Computed values

- Sr2FeNbO6 (Fm-3m): PBEsol (remark: not the ground state; doubtful: the moment doesn't fit the electron count, so bands are partly filled on this k-mesh) density of states N(E) averaged over approximately E$_{F}$ ± 0.4 eV 0.244 states/eV per atom, spin polarization near E$_{F}$ -1.81 %, maximum spin magnetic moment on a single atom 3.658 μB
- Ag12GaSn3 (P4/mmm), neutral Ag vacancy (site 5 of 5), 32-atom cell: PBEsol density of states N(E) averaged over approximately E$_{F}$ ± 0.4 eV 0.318 states/eV per atom
- ZrPd6Zn (P4/mmm): optPBE-vdW density of states N(E) averaged over approximately E$_{F}$ ± 0.4 eV 0.623 states/eV per atom
- NbW$_{3}$S$_{7}$Se (P3m1), bromine atom occupying a sulfur lattice site (site 6 of 7), site fraction 1/21: r2SCAN+D3(BJ) density of states N(E) averaged over approximately E$_{F}$ ± 0.4 eV 0.286 states/eV per atom
- Co3Ni5 (Pmm2), neutral Co-on-Ni antisite (site 5 of 5), 32-atom cell: LDA density of states N(E) averaged over approximately E$_{F}$ ± 0.4 eV 1.263 states/eV per atom, spin polarization near E$_{F}$ -60.28 %, net spin magnetic moment per cell 32.88 μB, maximum spin magnetic moment on a single atom 1.628 μB
- La$_{3}$Ru (Pnma), zirconium atom occupying a lanthanum lattice site (site 1 of 2), doped with 8.33% zirconium: r2SCAN+SOC density of states N(E) averaged over approximately E$_{F}$ ± 0.4 eV 1.107 states/eV per atom
- HfZr$_{2}$Ti$_{5}$N$_{8}$ (R3m), carbon atom occupying a nitrogen lattice site (site 3 of 8), doped with 4.17% carbon: r2SCAN+D3(BJ)-ATM density of states N(E) averaged over approximately E$_{F}$ ± 0.4 eV 0.378 states/eV per atom
- Ag3Cd2BiO6 (C2/m), As substituting for O (site 2 of 2), 1 in 18: PBEsol (remark: doubtful: the average over energy may be far from the value at the Fermi level itself, and can even change the other way) density of states N(E) averaged over approximately E$_{F}$ ± 0.4 eV 0.181 states/eV per atom
- Ti$_{4}$AlC$_{2}$S (P$\bar{6}$m2): HSE06 density of states N(E) averaged over approximately E$_{F}$ ± 0.4 eV 0.239 states/eV per atom
- Cu$_{2}$AlTeSe$_{2}$ (Cm), phosphorus atom occupying a tellurium lattice site, site fraction 1/6: PBEsol density of states N(E) averaged over approximately E$_{F}$ ± 0.4 eV 0.535 states/eV per atom
- Sc3SiC (Pm-3m): HSE06 density of states N(E) averaged over approximately E$_{F}$ ± 0.4 eV 0.366 states/eV per atom, arithmetic mean of the Voigt and Reuss shear moduli 98.11 GPa, isotropic Young's modulus in the Voigt–Reuss–Hill (VRH) scheme 230.1 GPa, elastic tensor component C$_{11}$ 274.7 GPa, elastic tensor component C$_{12}$ 38.28 GPa, elastic tensor component C$_{44}$ 86.61 GPa
- A15 V$_{3}$Sn (Pm$\bar{3}$n), titanium atom occupying a tin lattice site, doped with 25% titanium: r2SCAN density of states N(E) averaged over approximately E$_{F}$ ± 0.4 eV 1.161 states/eV per atom